Compound, System, Theory, Remark, Binding-energy shift of the Ga 2p photoemission peak from its position in the defect-free material [eV]
3C-GaP, "Si replacing P (Si_P), charge -1, atom: Ga with 1 Si at 2.35 Å and 3 P at 2.37 Å, 2.3 Å from the defect", HSE06 ΔSCF on r2SCAN geometries, "such values missed their lab check, which had only other elements; one k-point can split like atoms by about 0.3 eV", -0.76